{"compound": "Ga4Se3S", "space_group": "No. 156", "system": "applied [11-20]–[0001] shear of +3.6%", "method": "CHGNet 0.3.0+D3(BJ) (machine-learned potential)", "energy relative to the unstrained cell [meV/atom]": 0.347, "shear stress [GPa]": 0.136}